At the r2SCAN+rVV10 with HSE06 band edges level, Cu$_{2}$HgGeS$_{4}$(001) with a NaCl(100) overlayer shows a VBO (NaCl − Cu$_{2}$HgGeS$_{4}$) of -2.64 eV and a CBO (NaCl − Cu$_{2}$HgGeS$_{4}$) of 2.96 eV.